First-principles data

Sn4S7Se (Cm), ε_[001] = -1%, uniaxial by PBE+D3(BJ) → atomic volume 23 Å^3/atom
Ba2SnRuO6 (Fm-3m) by GGA-PBE → electronic DOS in a window of about ±0.2 eV centered on the Fermi energy 0.482 states/eV per atom, largest local spin magnetic moment μ_spin 1.472 μ_B
InSc2AlN4 (P-4m2), ε_[100] = -1.5%, uniaxial by GGA-PBE → electron band mass 0.31 m_0
Ga2TeSe (P3m1), P3m1 configuration, 0% heteroatomic pairs by PBE+D3(BJ) → unit-cell parameter a 3.937 Å, unit-cell edge length c 16.16 Å, calculated density 5.299 g/cc, nearest-neighbor distance averaged over all atoms 2.517 Å
BaFe2SnO6 (P4/mmm), at a pressure of 1.5 GPa by GGA-PBEsol → atomic volume 11 Å^3/atom
SnGeSeTe, sheet, -0.8% uniaxial strain in its plane, at right angles to a shortest lattice vector by rSCAN (remark: doubtful) → ionization potential 4.0 eV
MgCd2STe2 (Imm2), +3% biaxial strain in the (100) plane, other dimensions held by HSE06@PBE → theoretical min. direct gap 1.287 eV
CaTaO3 (I4/mcm) by SevenNet-l3i5 (machine-learned potential) → lowest optical-branch frequency at the BZ center (negative for an imaginary mode) -128.2 cm^-1
HfSSe (C2/m), +2.4% [010]/[100] shear strain by PET-OMat-S+D3(BJ) (machine-learned potential) (remark: without LO-TO splitting) → highest phonon wavenumber at q = 0 (without LO–TO splitting) 310 cm^-1
MnAs2PO9 (C2/c) by PBE+U → net spin moment 0.0 μB/atom
HfNbCN (R3m), ε_[1-100] = -1.5%, uniaxial by r²SCAN → atomic volume 11 Å^3/atom
Sr2HfPbO6 (P4/mmm) by LDA (remark: doubtful: it includes the strain energy of another functional's geometry) → enthalpy of formation -2.8 eV per atom
InBNSb (P3m1) by LDA → bulk modulus B0 103 GPa
Sr3In3Si2TaO14 (P321) by SevenNet-l3i5+D3(BJ) (machine-learned potential) (remark: doubtful: the cell is unstable against strain in DFT) → bulk modulus B0 94 GPa
YCuOS (Pmm2), (001) plane strained biaxially by +2.4%, remaining dimensions unchanged by MACE-MPA-0 (machine-learned potential) → lowest optical-branch frequency at the BZ center (negative for an imaginary mode) 88.55 cm^-1
YAl2BN4 (Amm2) by PBE+D3(BJ) → calculated density 3.191 g/cc, nearest-neighbor distance averaged over all atoms 1.752 Å, unit-cell parameter a 3.058 Å, b lattice parameter 12.23 Å, unit-cell edge length c 11.68 Å, average nearest-neighbor distance at the 3-coordinate Y site 2.026 Å